Calculated properties

When NaCd2InSe3S (Cm) is calculated with DFT-r2SCAN, the lowest Γ-point phonon frequency excluding acoustic modes (imaginary reported as negative) is 48.07 cm-1, the mean high-frequency relative permittivity is 5.448 and the mean long-wavelength refractive index is 2.334.